First-principles data

tetragonal Mn4TaHf3 (110) surface (P4/mmm, no. 123), thickness t = 10.9 Å | LDA | work function: 4.17 eV
tetragonal AgZr4 (110) surface (I4/m, no. 87), thickness t = 10.0 Å | LDA | work function: 2.89 eV
Ir2Mg2Sr, thin film exposing the (100) face, approximately 11 Å thick, indexed in the ordered unit cell, with Rh on the outermost Ir sites | HISS | work function: 3.70 eV
tetragonal SnLaMg (100) surface (I4/mmm, no. 139), thickness t = 9.1 Å | r2SCAN | work function: 3.42 eV